DFT results

RPBE//rev-vdW-DF2 predicts that MoF2 adsorbed on Si-terminated Mo3Si(110) (remark: the same calculation in rev-vdW-DF2 missed its lab check) has a formation energy (against Mo(s), HF(g) and H2(g)) of -0.89 eV. optB88-vdW//rev-vdW-DF2 predicts that the CCCH2CH2CCHCH2CH2 ring adsorbed on Ir(211) (remark: the same calculation in rev-vdW-DF2 missed its lab check) has a formation energy (against CH4(g) and H2(g)) of 5.69 eV. HSE06 predicts that interstitial H near the interface of amorphous HfO2 on amorphous InGaZn4O7 (0.7 Å into the amorphous HfO2 from interface 2, bonded to 1 O at charge +1, bonded to 1 In + 1 Zn at charge -1, Fermi level at the VBM of amorphous InGaZn4O7, against H2 molecules) (remark: one site in one model; its depth differs with its charge; not checked against measurements) has a formation energy (charge -1) of 3.45 eV. HISS gives nitrogen substituting for oxygen in amorphous indium gallium oxide with In:Ga = 3:1 (relative to half a molecule each of N2 and O2, electron chemical potential at the CBM, O site with original nearest neighbours Ga at 1.81, 1.99 Å and In at 2.10 Å) (remark: a learned potential made the glass; not checked against measurements, and a related check on crystals missed; one site in one model; includes a lasting rearrangement of the glass) a formation energy (charge -1) of 3.77 eV. optB88-vdW//rev-vdW-DF2 predicts that NH2* on the N-terminated ε-TaN(10-11) surface (remark: the same calculation in rev-vdW-DF2 missed its lab check) has a formation energy (against NH3(g) and H2(g)) of -2.02 eV. rev-vdW-DF2 gives Si-terminated hexagonal MoSi2(10-11) with adsorbed Mo(PF3)4 (remark: this method missed its lab check) a formation energy (against Mo(s), HF(g), PH3(g) and H2(g)) of -8.32 eV. optB88-vdW//rev-vdW-DF2 gives CH2CHCHC on Al-terminated Al3Ti(110) (remark: the same calculation in rev-vdW-DF2 missed its lab check) a formation energy (against CH4(g) and H2(g)) of 4.20 eV. r²SCAN gives interstitial F in a non-crystalline In-Ga-Zn mixed oxide (In:Ga:Zn = 2:2:1 by moles of metal) (site occupied as fluoride at defect charge -1, F shared by two In cations 2.13 and 2.14 Å away, electron chemical potential at the CBM, ½F2 reference state) (remark: a learned potential made the glass; not checked against measurements; one site in one model) a formation energy (charge -1) of -3.25 eV. r²SCAN+rVV10//rev-vdW-DF2 predicts that CCHCHCHCH(C)O/Ru(10-15) (remark: the same calculation in rev-vdW-DF2 missed its lab check) has a formation energy (against CH4(g), H2O(g) and H2(g)) of 5.47 eV. HSE06 gives an interstitial N2 molecule in amorphous Ga2O3 (at a site beside a void where it rests at charge 0 as an N2 molecule, with N bonded to no metal, and N bonded to no metal, Fermi level at the conduction band minimum, against N2 gas) (remark: a learned potential made the glass; not checked against measurements; without dispersion; one site in one model) a formation energy (charge 0) of 2.06 eV. r²SCAN+rVV10//rev-vdW-DF2 predicts that OH adsorbed on Ru/Si-terminated CsCl-type RuSi(110) (remark: the same calculation in rev-vdW-DF2 missed its lab check) has a formation energy (against H2O(g) and H2(g)) of -0.41 eV. RPBE//rev-vdW-DF2 gives cyclo[CH2CH2CHCHCH] adsorbed on Si-terminated CoSi2(111) (remark: the same calculation in rev-vdW-DF2 missed its lab check) a formation energy (against CH4(g) and H2(g)) of 6.11 eV. DD-PBE0 predicts that a water interstitial (H2O or 2 OH) in amorphous In-Ga-Zn oxide of atomic ratio In:Ga:Zn = 3:1:2 (at a site beside a void where it rests at charge 0 as two hydroxyls, with O bonded to Ga at 2.10 Å, In at 2.31 Å, In at 2.42 Å, and O bonded to Ga at 1.93 Å, In at 2.12 Å, Zn at 2.40 Å, Fermi level at the conduction band minimum, against water vapour) (remark: a learned potential made the glass; not checked against measurements, and a related check on crystals missed; without dispersion; one site in one model; includes a lasting rearrangement of the glass) has a formation energy (charge 0) of -0.89 eV. HSE06 predicts that fluorine substituting for oxygen in amorphous indium zinc oxide with In:Zn = 5:1 (mean over sites, Fermi level at the conduction band minimum, against ½F2 and ½O2) (remark: a learned potential made the glass; not checked against measurements; some sites trap no further electrons; some of its traps are shallow in r2SCAN, and may ionise in a larger cell) has a formation energy (charge -1) of 0.73 eV. r²SCAN+rVV10//rev-vdW-DF2 predicts that CHC/θ-CuAl2(001) (Al-terminated) (remark: the same calculation in rev-vdW-DF2 missed its lab check; the surface itself rearranges) has a formation energy (against CH4(g) and H2(g)) of 3.63 eV. r²SCAN+rVV10//rev-vdW-DF2 gives CHCN on Al-terminated RuAl(100) (remark: the same calculation in rev-vdW-DF2 missed its lab check) a formation energy (against CH4(g), NH3(g) and H2(g)) of 3.34 eV. r²SCAN+rVV10//rev-vdW-DF2 predicts that CCHCC adsorbed on CoAl(110) exposing both Al and Co atoms (remark: the same calculation in rev-vdW-DF2 missed its lab check; the slab's lower magnetic state isn't used) has a formation energy (against CH4(g) and H2(g)) of 5.92 eV. HSE06 predicts that fluorine substituting for oxygen in amorphous indium gallium zinc oxide (In:Ga:Zn = 1:4:1) (O position with first-shell Ga at 1.80, 1.81, 2.03 Å in the undefected host, EF at the CB minimum, (1/2)F2 and (1/2)O2 as energy references) (remark: a learned potential made the glass; not checked against measurements; one site in one model; the ion has left its site, so it's more like an interstitial near a neutral vacancy) has a formation energy (charge -1) of 0.42 eV. DD-PBE0 predicts that interstitial H in a non-crystalline In-Ga-Zn mixed oxide (In:Ga:Zn = 1:2:1 by moles of metal) (site-averaged, Fermi level at the conduction band minimum (n-type limit), ½H2 reference) (remark: a learned potential made the glass; not checked against measurements; some of its traps are shallow in r2SCAN, and may ionise in a larger cell) has a formation energy (charge -1) of 0.09 eV. r²SCAN gives Cl at an interstitial site in amorphous In-Zn oxide (In:Zn = 2:1 at. ratio) (position occupied in the -1 charge state by chloride, with bond distances of 2.35 Å (Zn–Cl) and 2.48 Å (In–Cl), εF at the CBM, Cl chemical potential taken from ½Cl2) (remark: a learned potential made the glass; not checked against measurements; one site in one model; includes a lasting rearrangement of the glass) a formation energy (charge -1) of -0.37 eV. HSE06 (relaxed in HSE06) gives interstitial O in amorphous In-Zn oxide (In:Zn = 1:5) (at a site where it rests at charge 0 as a peroxide ion, with O bonded to Zn at 2.05 Å, In at 2.39 Å, and O bonded to Zn at 2.03 Å, Zn at 2.22 Å, Fermi level at the conduction band minimum, against ½O2) (remark: a learned potential made the glass; not checked against measurements, and a related check on crystals missed; one site in one model) a formation energy (charge 0) of 0.42 eV, a formation energy (charge -1) of 0.53 eV and a formation energy (charge -2) of -0.42 eV. rev-vdW-DF2 gives adsorbed NH2 on Rh(111) with preadsorbed CH2CHCH2 at 3.0 per nm² (slab cell with a surface area of 1.01 nm²) (remark: this method missed its lab check on clean surfaces) a formation energy (against NH3(g) and H2(g)) of -0.27 eV and a change in adsorption energy from the clean surface (positive if weaker) of 0.21 eV. optB88-vdW//rev-vdW-DF2 gives Ni(iPr-amd) adsorbed on Ni/Si-terminated NiSi(111) (iPr-amd: N,N'-diisopropylacetamidinate) (remark: the same calculation in rev-vdW-DF2 missed its lab check) a formation energy (against Ni(s), CH4(g), NH3(g) and H2(g)) of 3.96 eV. HSE06 (relaxed in HSE06) gives one added water molecule (whole or as two hydroxyls) in amorphous In-Ga-Zn oxide (In:Ga:Zn = 2:1:3) (at a site beside a void where it rests at charge 0 as two hydroxyls, with O bonded to Zn at 2.03 Å, Zn at 2.23 Å, In at 2.27 Å, and O bonded to Ga at 1.89 Å, Zn at 1.99 Å, Zn at 2.20 Å, Fermi level at the conduction band minimum, against water vapour) (remark: a learned potential made the glass; not checked against measurements, and a related check on crystals missed; without dispersion; one site in one model; includes a lasting rearrangement of the glass) a formation energy (charge 0) of -1.28 eV. r²SCAN+rVV10//rev-vdW-DF2 predicts that a CH2CHCH surface species on C54-TiSi2(131) with Si and Ti in the outermost layer (axis lengths a < b < c) (remark: the same calculation in rev-vdW-DF2 missed its lab check) has a formation energy (against CH4(g) and H2(g)) of 2.35 eV. HSE06 gives an interstitial O2 molecule in amorphous InGaZnO4 (at a site beside a void where it rests at charge 0 as a triplet O2 molecule, with O bonded to no metal, and O bonded to no metal, Fermi level at the conduction band minimum, against O2 gas) (remark: a learned potential made the glass; not checked against measurements, and a related check on crystals missed; without dispersion; one site in one model) a formation energy (charge -1) of 0.22 eV and a formation energy (charge -2) of -0.03 eV. RPBE//rev-vdW-DF2 predicts that Ti(N(CH3)2) adsorbed on Si-terminated TiSi(210) (axes b < c < a) (remark: the same calculation in rev-vdW-DF2 missed its lab check) has a formation energy (against Ti(s), CH4(g), NH3(g) and H2(g)) of 2.35 eV. HSE06 predicts that a near-interface O_i at the GaN(0001)/Al2O3 interface (3.1 Å into the amorphous Al2O3 from interface 1, the Ga face, (0001), of GaN against Al2O3, bonded to 2 Al + 1 O at charge 0, bonded to 3 Al at charge -2, Fermi level at the VBM of GaN, against O2 molecules) (remark: one site in one model; not checked against measurements) has a formation energy (charge 0) of 0.91 eV, a formation energy (charge -1) of 2.20 eV and a formation energy (charge -2) of 2.99 eV. optB86b-vdW on r²SCAN geometries gives a neutral vacancy on the niobium sublattice in niobium carbide (Fm-3m, #225) (rich limits from the elemental reference phases or the onset of spontaneous vacancy formation, neglecting secondary compound phases) (remark: not checked against measurements) a formation energy (Nb-rich) of 3.50 eV and a formation energy (C-rich) of 3.38 eV. RPBE//rev-vdW-DF2 predicts that SiCl2SiCl3 adsorbed on Si-terminated ZrSi2(021) (axes c < a < b) (remark: the same calculation in rev-vdW-DF2 missed its lab check) has a formation energy (against HCl(g), SiH4(g) and H2(g)) of -3.28 eV. HSE06 predicts that near-interface V_Si in a SiO2/Si0.75Ge0.25(001) stack (Si0.75Ge0.25 strained to Si) (3.3 Å into the Si0.75Ge0.25 from interface 2, at a site bonded to 1 Ge + 3 Si, Fermi level at the VBM of Si0.75Ge0.25, against Si) (remark: one site in one model; a nearby site is lower; a lower state of another sort isn't counted; not converged with the cell's size; not checked against measurements) has a formation energy (charge +1) of 3.40 eV. DD-PBE0 gives interstitial F in a non-crystalline In-Ga-Zn mixed oxide (In:Ga:Zn = 2:1:1 by moles of metal) (site occupied as fluoride at defect charge -1, F shared by two In cations 2.11 and 2.30 Å away, electron chemical potential at the CBM, ½F2 reference state) (remark: a learned potential made the glass; not checked against measurements; one site in one model; includes a lasting rearrangement of the glass) a formation energy (charge -1) of -3.41 eV.